[LAK on r²SCAN geometries] amorphous InGaZnO4 (cooled at 270 K/ps), O atom (bonded to 2 In and 1 Zn; 3.16 Å from the defect) at an O vacancy holding one H (charge -1; as H on metal; the missing O was bonded to 2 In and 2 Ga; nearest metals Ga at 1.8 Å, Ga at 2.3 Å, In at 2.5 Å, Zn at 3.4 Å and In at 3.5 Å) (remark: such values missed their lab check; a learned potential made the glass; the structure isn't a minimum in HSE06; it may ionize in a larger cell; metals trap two of the electrons, and in HSE06 such forms are almost never as stable as charge +1; includes a lasting rearrangement of the glass): quadrupole coupling C_Q of ¹⁷O = 4.83 MHz